{"formula": "orthorhombic HfTiZr2O8", "sg": "C222, no. 21", "xc": "PBEsol0", "computed maximum gap around the Fermi energy [eV]": 5.371, "computed E_gap (HOMO-LUMO) [eV]": 5.371}
{"formula": "β-Si3N4", "sg": "P63/m", "case": "neutral N vacancy (site 1 of 2), 28-atom cell", "xc": "LAK", "computed maximum gap around the Fermi energy [eV]": 2.572, "computed E_gap (HOMO-LUMO) [eV]": 0.000, "expt.": "undoped Si3N4 (amorphous): band gap = 5.0 eV (298 K)"}
{"formula": "Cu2ZnHfS4", "sg": "I-4", "xc": "HSE06", "computed maximum gap around the Fermi energy [eV]": 2.409, "computed E_gap (HOMO-LUMO) [eV]": 2.409}
{"formula": "Hf3TiO8", "sg": "I-42m", "case": "neutral O interstitial, 24-atom cell", "xc": "PBEsol", "computed maximum gap around the Fermi energy [eV]": 3.087, "computed E_gap (HOMO-LUMO) [eV]": 3.087}